Mo(CH3NCH2)(N(CH3)2) adsorbed on Mo/Si-terminated tetragonal MoSi2(110) by rev-vdW-DF2 -> d_min(Mo–Si), adsorbate Mo to surface Si 2.32 Å, shortest Mo_ads–Mo_surf distance 2.96 Å, d_min(N–Mo), adsorbate N to surface Mo 2.20 Å, max. Mo-C bond length (adsorbate) 2.51 Å, max. Mo-N bond length (adsorbate) 2.11 Å, max. C-N bond length (adsorbate) 1.47 Å